According to r2SCAN+rVV10, monoclinic Co1 Pd2 Se6 [C2/m] (remark: elastically unstable) has a second-order elastic constant C$_{46}$ of 2.9 GPa.
According to r2SCAN, monoclinic O9 Se2 V2 [P2$_1$/c] has a second-order elastic constant C$_{44}$ of 31.9 GPa, a second-order elastic constant C$_{55}$ of 18.6 GPa, a second-order elastic constant C$_{66}$ of 40.0 GPa, a second-order elastic constant C$_{15}$ of -1.3 GPa, a second-order elastic constant C$_{25}$ of 2.8 GPa and a second-order elastic constant C$_{35}$ of 2.2 GPa.
At the r2SCAN level, V3SbO9 [Cc] shows a second-order elastic constant C$_{46}$ of 5.6 GPa.
According to r2SCAN+U+rVV10, Co(N2H5)2(SO4)2 [P-1] has a second-order elastic constant C$_{45}$ of 1.8 GPa, a second-order elastic constant C$_{46}$ of 4.2 GPa and a second-order elastic constant C$_{56}$ of 3.3 GPa.
At the r2SCAN level, tetragonal Pd1 Ru1 Sb2 Ti2 [I$\bar{4}$2d] shows a second-order elastic constant C$_{11}$ of 210 GPa, a second-order elastic constant C$_{12}$ of 112 GPa, a second-order elastic constant C$_{13}$ of 113 GPa, a second-order elastic constant C$_{33}$ of 215 GPa, a second-order elastic constant C$_{44}$ of 62.5 GPa and a second-order elastic constant C$_{66}$ of 59.6 GPa.
According to r2SCAN, monoclinic Ag1 Ba8 Sr2 [C2/m] has a second-order elastic constant C$_{46}$ of -0.4 GPa.
According to r2SCAN, La2RuZn2 [C2/m] (remark: elastically unstable) has a second-order elastic constant C$_{11}$ of 69.6 GPa, a second-order elastic constant C$_{12}$ of 44.0 GPa, a second-order elastic constant C$_{13}$ of 37.8 GPa, a second-order elastic constant C$_{22}$ of 87.0 GPa, a second-order elastic constant C$_{23}$ of 43.5 GPa and a second-order elastic constant C$_{33}$ of 88.1 GPa.
At the r2SCAN level, cubic Ga4 Pd4 Sr3 [I$\bar{4}$3m] shows a second-order elastic constant C$_{11}$ of 130 GPa, a second-order elastic constant C$_{12}$ of 49.3 GPa and a second-order elastic constant C$_{44}$ of 25.5 GPa.
According to r2SCAN, hexagonal O4 Sn3 Sr1 [P$\bar{6}$2c] has a second-order elastic constant C$_{11}$ of 57.2 GPa, a second-order elastic constant C$_{12}$ of 36.2 GPa, a second-order elastic constant C$_{13}$ of 21.6 GPa, a second-order elastic constant C$_{33}$ of 137 GPa and a second-order elastic constant C$_{44}$ of 35.0 GPa.
According to r2SCAN+rVV10, monoclinic S2 Si1 [P2$_1$/c] has a second-order elastic constant C$_{44}$ of 26.8 GPa, a second-order elastic constant C$_{55}$ of 7.7 GPa, a second-order elastic constant C$_{66}$ of 11.0 GPa, a second-order elastic constant C$_{15}$ of 3.9 GPa, a second-order elastic constant C$_{25}$ of -5.4 GPa and a second-order elastic constant C$_{35}$ of -12.1 GPa.
According to r2SCAN, orthorhombic Au2 Co1 Zn8 [Immm] has a second-order elastic constant C$_{44}$ of 66.9 GPa, a second-order elastic constant C$_{55}$ of 64.9 GPa and a second-order elastic constant C$_{66}$ of 11.1 GPa.
At the r2SCAN level, monoclinic C3 Ti5 V1 [C2/m] shows a second-order elastic constant C$_{46}$ of 10.3 GPa.
According to r2SCAN+rVV10, triclinic C$_{30}$H$_{24}$CoN$_8$O$_{10}$ [P$\bar{1}$] has a second-order elastic constant C$_{44}$ of 25.2 GPa, a second-order elastic constant C$_{55}$ of 21.1 GPa, a second-order elastic constant C$_{66}$ of 33.1 GPa, a second-order elastic constant C$_{14}$ of 17.3 GPa, a second-order elastic constant C$_{15}$ of -12.0 GPa and a second-order elastic constant C$_{16}$ of -11.6 GPa.
At the r2SCAN+rVV10 level, monoclinic F6 Ga1 Y1 [C2/m] (remark: elastically unstable) shows a second-order elastic constant C$_{44}$ of 13.8 GPa, a second-order elastic constant C$_{55}$ of 108 GPa, a second-order elastic constant C$_{66}$ of 6.8 GPa, a second-order elastic constant C$_{15}$ of -12.4 GPa, a second-order elastic constant C$_{25}$ of 35.4 GPa and a second-order elastic constant C$_{35}$ of 4.6 GPa.
At the r2SCAN level, monoclinic Ga3 Hf2 Ir1 [Cm] shows a second-order elastic constant C$_{44}$ of 68.3 GPa, a second-order elastic constant C$_{55}$ of 59.1 GPa, a second-order elastic constant C$_{66}$ of 63.7 GPa, a second-order elastic constant C$_{15}$ of 5.6 GPa, a second-order elastic constant C$_{25}$ of 11.7 GPa and a second-order elastic constant C$_{35}$ of 17.5 GPa.
According to r2SCAN+U, LaCrRuO6 [P-1] has a second-order elastic constant C$_{45}$ of 1.5 GPa, a second-order elastic constant C$_{46}$ of 23.3 GPa and a second-order elastic constant C$_{56}$ of -0.4 GPa.
At the r2SCAN level, monoclinic Ir1 Ni2 Sc8 [C2/m] shows a second-order elastic constant C$_{46}$ of 5.2 GPa.
At the r2SCAN level, W5RuIr4 [P4/mmm] shows a second-order elastic constant C$_{11}$ of 713 GPa, a second-order elastic constant C$_{12}$ of 110 GPa, a second-order elastic constant C$_{13}$ of 236 GPa, a second-order elastic constant C$_{33}$ of 597 GPa, a second-order elastic constant C$_{44}$ of 225 GPa and a second-order elastic constant C$_{66}$ of 100 GPa.
According to r2SCAN+U+rVV10, triclinic C$_4$H$_{20}$Cl$_4$CoN$_2$O$_4$ [P$\bar{1}$] has a second-order elastic constant C$_{24}$ of 0.9 GPa, a second-order elastic constant C$_{25}$ of 0.8 GPa, a second-order elastic constant C$_{26}$ of 1.8 GPa, a second-order elastic constant C$_{34}$ of 1.7 GPa, a second-order elastic constant C$_{35}$ of 4.5 GPa and a second-order elastic constant C$_{36}$ of 0.8 GPa.
According to r2SCAN, Ca2Hg [Pnma] has a second-order elastic constant C$_{11}$ of 36.1 GPa, a second-order elastic constant C$_{12}$ of 26.5 GPa, a second-order elastic constant C$_{13}$ of 20.2 GPa, a second-order elastic constant C$_{22}$ of 40.8 GPa, a second-order elastic constant C$_{23}$ of 28.5 GPa and a second-order elastic constant C$_{33}$ of 54.2 GPa.
According to r2SCAN+rVV10, rhombohedral Cl6 Fr1 Pa1 [R$\bar{3}$m] has a second-order elastic constant C$_{11}$ of 25.0 GPa, a second-order elastic constant C$_{12}$ of 9.3 GPa, a second-order elastic constant C$_{13}$ of 5.4 GPa, a second-order elastic constant C$_{33}$ of 25.0 GPa, a second-order elastic constant C$_{44}$ of -0.1 GPa and a second-order elastic constant C$_{14}$ of -1.0 GPa.
At the r2SCAN+rVV10 level, tetragonal Nb1 P2 Se8 [P$\bar{4}$n2] shows a second-order elastic constant C$_{11}$ of 41.1 GPa, a second-order elastic constant C$_{12}$ of 11.8 GPa, a second-order elastic constant C$_{13}$ of 7.9 GPa, a second-order elastic constant C$_{33}$ of 19.8 GPa, a second-order elastic constant C$_{44}$ of 1.5 GPa and a second-order elastic constant C$_{66}$ of 9.6 GPa.
According to r2SCAN, triclinic Ba1 Bi4 O12 Sr3 [P1] has a second-order elastic constant C$_{24}$ of 0.9 GPa, a second-order elastic constant C$_{25}$ of 6.5 GPa, a second-order elastic constant C$_{26}$ of 2.0 GPa, a second-order elastic constant C$_{34}$ of 1.2 GPa, a second-order elastic constant C$_{35}$ of -8.0 GPa and a second-order elastic constant C$_{36}$ of 0.4 GPa.
At the r2SCAN level, hexagonal Cu1 Lu1 Si1 [P6$_3$/mmc] shows a second-order elastic constant C$_{11}$ of 235 GPa, a second-order elastic constant C$_{12}$ of 65.1 GPa, a second-order elastic constant C$_{13}$ of 74.1 GPa, a second-order elastic constant C$_{33}$ of 111 GPa and a second-order elastic constant C$_{44}$ of 69.6 GPa.